Crystal; Symmetry; System; Method; Remark; Total magnetization of the cell [μB]; Largest local spin magnetic moment μ_spin [μB]
GeSi2N4; No. 6; neutral vacancy on the nitrogen sublattice (site 5 of 8), periodic cell with 28 atoms; DFT (PBEsol); doubtful; 0.397; 0.086
HfZrGe2O8; No. 82; neutral vacancy on the germanium sublattice (site 1 of 2), periodic cell with 24 atoms; revPBE; -; 4; 0.434
AlN; R-3m; neutral N vacancy, under +0.8% of biaxial strain in the (111) plane, 32-atom cell; DFT (PBEsol); -; 1; 0.031
β-Ge3N4; No. 176; substitutional carbon impurity at the nitrogen site (site 1 of 2), sublattice concentration 1/16; WC; -; 1; 0.257
In3As2Sb; No. 156; neutral vacancy on the antimony sublattice, periodic cell with 24 atoms; DFT-LDA; doubtful; 0.030; 0.002
In2GaAl2P5; Cm; neutral Al vacancy (site 2 of 2), 30-atom cell; DFT (PBEsol); doubtful: the moment doesn't fit the electron count, so bands are partly filled on this k-mesh; 1.375; 0.179
TiNiGe; No. 62; neutral hydrogen interstitial defect, periodic cell with 24 atoms; SCAN; doubtful: the moment doesn't fit the electron count, so bands are partly filled on this k-mesh; 0.547; 0.068
Co2NiSi6; No. 164; substitutional manganese impurity at the cobalt site, x_Mn = 12.5%; DFT (PBE); doubtful; 0.472; 0.378
NiP2O6; P-31m; neutral H interstitial, 27-atom cell; DFT (PBEsol); not the ground state; 5; 1.456
Cs2CoNiCl6; No. 164; neutral vacancy on the chlorine sublattice, periodic cell with 30 atoms; DFT (PBEsol); -; 14; 2.477
K2MnS2; No. 72; substitutional arsenic impurity at the sulfur site, x_As = 12.5%; r2SCAN meta-GGA; not the ground state; 19; 4.196
beta-NaFeO2-type MgSiN2; -; neutral vacancy on the nitrogen sublattice (site 1 of 2), periodic cell with 32 atoms; DFT (PBEsol); -; 1; 0.063
HfSiO4; I41/amd; Sb substituting for Si, 1 in 8; DFT-LDA; -; 1; 0.264
Zn3S2Se; No. 8; substitutional phosphorus impurity at the selenium site (site 2 of 2), sublattice concentration 1/6; r2SCAN meta-GGA; doubtful; 0.240; 0.053
Li4MoCrO8; Amm2; Zn substituting for Li (site 1 of 3), 1 in 8; DFT (PBEsol); -; 1; 0.671
ScAl3O6; No. 146; substitutional nitrogen impurity at the oxygen site (site 2 of 2), x_N = 16.7%; DFT (PBEsol); -; 1; 0.498